Calculations on Na2CN2 (C2/m) with r2SCAN yield a shear modulus G of 24 GPa and a modulus of elasticity of 62 GPa.
With r²SCAN+rVV10, we obtain for Hf3Se4 (P63/m) a shear modulus G of 41 GPa and a modulus of elasticity of 103 GPa.
With r²SCAN+rVV10, we obtain for Bi$_{2}$Pb$_{2}$Se$_{5}$ (P$\bar{3}$m1) a shear modulus G of 23 GPa and a modulus of elasticity of 58 GPa.
With r2SCAN, we obtain for Zr4CN3 (R-3m) a shear modulus G of 167 GPa and a modulus of elasticity of 410 GPa.
With r²SCAN+rVV10, we obtain for IrB$_{26}$N$_{27}$ (Cm) a shear modulus G of 94 GPa and a modulus of elasticity of 231 GPa.
Calculations on MgCl$_{2}$·2H$_{2}$O (C2/m) with r²SCAN+rVV10 yield a shear modulus G of 13 GPa and a modulus of elasticity of 34 GPa.
With r2SCAN, we obtain for Ti$_{5}$ZrN$_{6}$ (C2/m) a shear modulus G of 184 GPa and a modulus of elasticity of 453 GPa.
Calculations on Mn$_{16}$O$_{31}$N (Fmm2) with r²SCAN+U yield a shear modulus G of 115 GPa and a modulus of elasticity of 299 GPa.